DFT results

crystal, system, theory, remark, thermochemical threshold energy at 0 K [eV]
gas-phase dissociative ionization e⁻ + 1-C4H8 → allyl⁺ + CH3 + 2 e⁻, "parent molecule: 1-butene, allyl: allyl radical", r2SCAN-D4//ωB97X-D3(BJ), -, 11.04
gas-phase dissociative electron attachment e⁻ + Zr(NH2)2(NMe2) → Zr(NH2)(NMe2)⁻ + NH2, -, ωB97M-V//ωB97X-D3(BJ), not checked against measurements, 4.03
the gas-phase dissociative electron attachment e⁻ + NiOI → NiO + I⁻, -, CCSD(T)//ωB97X-D3(BJ), not checked against measurements, -0.87
SnH2 + I⁻ channel of DEA to gaseous SnH2I, -, PBE0-D3(BJ)//ωB97X-D3(BJ), not checked against measurements, -1.11
WCl2Br + Br⁻ channel of DEA to gaseous WCl2Br2, -, PBE0-D3(BJ)//ωB97X-D3(BJ), not checked against measurements, 0.01
gas-phase EI fragmentation pathway SiHFI2 + e⁻ → SiHI2 + F⁺ + 2e⁻, -, B2GP-PLYP-D3(BJ)//ωB97X-D3(BJ), not checked against measurements, 23.60
gas-phase dissociative ionization e⁻ + SnCl(NMe2)2 → SnCl(NMe2)⁺ + NMe2 + 2 e⁻, -, B2GP-PLYP-D3(BJ)//ωB97X-D3(BJ), not checked against measurements; a structure keeps a stray imaginary mode, 8.57
fragmentation of a free CoI molecule into atomic cobalt and the I⁻ anion upon electron capture, -, r2SCAN-D4//ωB97X-D3(BJ), not checked against measurements, -0.21
gas-phase dissociative electron attachment e⁻ + HfCp2(OMe) → HfCp(OMe)⁻ + Cp, -, PBE0-D3(BJ)//ωB97X-D3(BJ), not checked against measurements, 4.07
gas-phase dissociative ionization e⁻ + GeH(OMe)3 → GeH(OMe)2⁺ + OCH3 + 2 e⁻, -, PBE0-D3(BJ)//ωB97X-D3(BJ), not checked against measurements, 10.73
neutral loss of CH on electron ionization of gaseous C4H2 (products: CHCC⁺ + CH + 2 e⁻), parent molecule: butadiyne, CCSD(T)//ωB97X-D3(BJ), -, 17.77
Rh(O)H + H⁻ channel of DEA to gaseous Rh(O)H2, -, CCSD(T)//ωB97X-D3(BJ), not checked against measurements; some of this molecule's thresholds have a large triples correction, 1.79
dipolar dissociation (DD) channel e⁻ + CF2BrI → I⁻ + [CF2Br]⁺ + e⁻ (gas phase), -, B2GP-PLYP-D3(BJ)//ωB97X-D3(BJ), not checked against measurements, 7.44
gas-phase dissociative ionization e⁻ + TiCpH2 → TiCpH + H⁺ + 2 e⁻, -, PBE0-D3(BJ)//ωB97X-D3(BJ), not checked against measurements, 15.95
gas-phase dissociative electron attachment e⁻ + In(vinyl)3 → In(vinyl)2 + C2H3⁻, -, r2SCAN-D4//ωB97X-D3(BJ), not checked against measurements, 2.32
gas-phase dissociative ionization e⁻ + SiH3(CH2Ph) → SiH3 + CH2Ph⁺ + 2 e⁻, -, PBE0-D3(BJ)//ωB97X-D3(BJ), not checked against measurements, 10.32